DFT results

With r²SCAN molecular dynamics, we obtain for one impact of a neutral 75 eV Ar atom on clean Si(100)-p(2×2) with buckled dimers (incidence along the surface normal, impact parameter 1.79 Å with respect to first-layer Si and 0.84 Å with respect to Si at 1.4 Å depth, surface temperature 0 K, depth counted downward from the top host atom) (remark: one trajectory, not a mean) a distance from the projectile to its nearest atom (at 0.7 fs) of 3.77 Å, a distance from the projectile to its nearest atom (at 4.1 fs) of 3.21 Å, a distance from the projectile to its nearest atom (at 7.5 fs) of 2.70 Å, a distance from the projectile to its nearest atom (at 11 fs) of 2.27 Å, a distance from the projectile to its nearest atom (at 14.4 fs) of 1.98 Å and a distance from the projectile to its nearest atom (at 18 fs) of 1.77 Å.